Computed values

## intermetallic Nb₂VAu (P4/mmm, #123)
r²SCAN+SOC results
N(E) within ~0.2 eV of EF: 0.857 states/eV per atom
Fermi velocity averaged over the Fermi surface: 3.744 10⁵ m/s

## YNi₂SiP (I4mm, #107)
GGA-PBEsol results
N(E) within ~0.2 eV of EF: 0.418 states/eV per atom

## intermetallic Au₂AgZn (R-3m, #166)
GGA-PBEsol results
N(E) within ~0.2 eV of EF: 0.255 states/eV per atom
Fermi velocity averaged over the Fermi surface: 11.72 10⁵ m/s
arithmetic mean of the Voigt and Reuss shear moduli: 27.05 GPa
VRH Young's modulus: 76.26 GPa
elastic stiffness constant C11: 173.1 GPa
elastic stiffness constant C12: 121.9 GPa

## Ba₂Ga₃Si (barium gallium silicide) (P-6m2, #187), (11-20) surface, thickness t = 8.6 Å
BLYP results
N(E) within ~0.2 eV of EF: 0.580 states/eV per atom

## CaCu₂As₂ (calcium copper arsenide) (P-3m1, #164), (11-20) surface, thickness t = 8.0 Å
r²SCAN+SOC results
N(E) within ~0.2 eV of EF: 0.575 states/eV per atom

## (110) intermetallic Hf₅Zn surface (P4/mmm, #123), thickness t = 4.4 Å
r2SCAN meta-GGA results
N(E) within ~0.2 eV of EF: 1.245 states/eV per atom

## (0001) intermetallic Mg₈Ag₆Sn surface (R-3, #148), thickness t = 11.2 Å
r2SCAN meta-GGA results
remark: doubtful
N(E) within ~0.2 eV of EF: 0.328 states/eV per atom

## YNiGe₂ (yttrium nickel germanide) (Cmcm, #63), (100) surface, thickness t = 8.1 Å
HSE03 results
N(E) within ~0.2 eV of EF: 0.438 states/eV per atom

## (010) intermetallic SrZnSn₂ surface (P2₁/m, #11), thickness t = 9.0 Å
WC results
remark: doubtful
N(E) within ~0.2 eV of EF: 0.356 states/eV per atom

## intermetallic WCu₄Al₃, (110)-oriented film, thickness of about 8 Å, with substitution of the outermost Al by Ir
BEEF-vdW results
N(E) within ~0.2 eV of EF: 0.562 states/eV per atom

## V2Ru (P-3m1), (11-20) surface, 10.3 Å film
GGA-PBEsol results
N(E) within ~0.2 eV of EF: 1.083 states/eV per atom

## (100) intermetallic HfPtPd₂ surface (I4/mmm, #139), thickness t = 5.9 Å
HSE12s results
N(E) within ~0.2 eV of EF: 0.368 states/eV per atom

## (100) intermetallic Pd₂PtSn₂ surface (Cmc2₁, #36), thickness t = 6.5 Å
GGA-PBEsol results
remark: doubtful
N(E) within ~0.2 eV of EF: 0.420 states/eV per atom

## Mo₂Sb₃ (molybdenum antimonide) (C2/m, #12)
GGA-PBEsol results
N(E) within ~0.2 eV of EF: 0.442 states/eV per atom

## Zr₄TiN₅ (zirconium titanium nitride) (I4/m, #87), (110) surface, thickness t = 10.0 Å
r²SCAN+SOC results
N(E) within ~0.2 eV of EF: 0.388 states/eV per atom

## HfWSi (hafnium tungsten silicide) (Pnma, #62), (100) surface, thickness t = 13.8 Å
GGA-PBEsol results
N(E) within ~0.2 eV of EF: 0.515 states/eV per atom